Calculated properties

Task: estimate the r2SCAN result for an In atom (neighbours O at 2.02, 2.07, 2.08 and 2.18 Å; nearest metal Ga at 2.98 Å; 1.85 Å from the defect) at an O vacancy with one H 4.1 Å away (charge 0; as H on metal; the missing O was bonded to 2 In, 1 Ga and 1 Zn; the metals nearest to the vacant site are In at 1.9 Å, In at 2.1 Å, Zn at 2.2 Å, Ga at 3.3 Å and Ga at 3.4 Å) in non-crystalline InGaZnO4 (remark: not checked against measurements; a learned potential made the glass; it may ionize in a larger cell; this method's Ga and In couplings were 30 to 70% too small in two measured radicals; the isotropic part lacks core polarization; this form is never the stable one in HSE06).
Answer: isotropic ¹¹⁵In hyperfine coupling 391 MHz, principal ¹¹⁵In hyperfine value (smallest in size) 364 MHz, principal ¹¹⁵In hyperfine value (middle in size) 370 MHz and principal ¹¹⁵In hyperfine value (largest in size) 439 MHz